{"compound": "TiHfO4(100)", "space_group": "I-4m2", "system": "7.7 Å thin film", "method": "LDA", "ionization potential [eV]": 7.1}
{"compound": "CuAu-ordered InAlAs2", "method": "PBE", "elastic Debye temperature [K]": 292.5}
{"compound": "Ga2In3PAs4(11-20)", "space_group": "R3m", "system": "8.4 Å thin film", "method": "PET-OMat-S (machine-learned potential)", "surface energy [J/m²]": 0.5}
{"compound": "SnTiSrBaO6(100)", "space_group": "I-4", "system": "8.5 Å thin film", "method": "PBEsol", "ionization potential [eV]": 6.1}
{"compound": "Ta3Ge5Si", "space_group": "C2", "system": "(001) surface, 20.1 Å film", "method": "PBEsol", "mean distance to the nearest neighbour [Å]": 2.617, "distance between the film's outermost nuclei [Å]": 18.38, "shortest distance between two atoms [Å]": 2.515}
{"compound": "Cd7ZnTe8", "space_group": "P3m1", "method": "PBEsol", "formation energy [eV per atom]": -0.4}
{"compound": "Zr6CN5(100)", "space_group": "C2/m", "system": "4.8 Å thin film", "method": "PW91", "density of states within about 0.2 eV of the Fermi level [states/eV per atom]": 0.452}
{"compound": "CaGe2(11-20)", "space_group": "P-3m1", "system": "18.3 Å thin film", "method": "HSE03", "remark": "doubtful: the k-mesh, or the interpolation on it, may be too coarse", "work function [eV]": 4.0}